DFT results

Crystal & Space group & Functional & Calculated least direct gap [eV] \\
\hline
CsCo2TaSe6 & Cm & hybrid DFT (HSE06) & 1.23 \\